hydroxylated monoclinic HfO<sub>2</sub>(-111) (2.3 terminal and 2.3 bridging OH per nm²) with OH replaced by F at 3.1 per nm², recoil ejection of HfF2 from the surface, kick along the outward normal to the group HfF2 as a whole with ligands that it shared with its neighbours, which has 5 Hf-O and 1 F-Hf bonds to the surface and whose Hf lies 1.85 Å below the highest atom, 1.31 nm² cell at 0 K, one trajectory after a recoil of 17.37 eV by r²SCAN molecular dynamics (remark: may be off, as the trajectory didn't conserve energy well) → angle of its flight from the normal (as the HfF2O comes clear) 48 degrees, kinetic energy of its lateral motion (as the HfF2O comes clear) 0.88 eV, kinetic energy of its rotation and vibration (as the HfF2O comes clear) 0.72 eV, kinetic energy of the slab (as the HfF2O comes clear) 3.09 eV, largest displacement in the slab (as the HfF2O comes clear) 0.62 Å
originally bare monoclinic ZrO<sub>2</sub>(-111) on which O has been replaced by 2 F at 0.8 per nm², recoil ejection of ZrF from the surface, kick along the outward normal to the group ZrF as a whole with ligands that it shared with its neighbours, which has 5 Zr-O, 1 Zr-F and 1 F-Zr bonds to the surface and whose Zr lies 1.15 Å below the highest atom, 1.33 nm² cell at 0 K, one trajectory after a recoil of 21.11 eV by r²SCAN molecular dynamics (remark: may be off, as the trajectory didn't conserve energy well) → angle of its flight from the normal (as the ZrF2O comes clear) 54 degrees, kinetic energy of its lateral motion (as the ZrF2O comes clear) 1.09 eV, kinetic energy of its rotation and vibration (as the ZrF2O comes clear) 2.77 eV, kinetic energy of the slab (as the ZrF2O comes clear) 3.52 eV, largest displacement in the slab (as the ZrF2O comes clear) 1.31 Å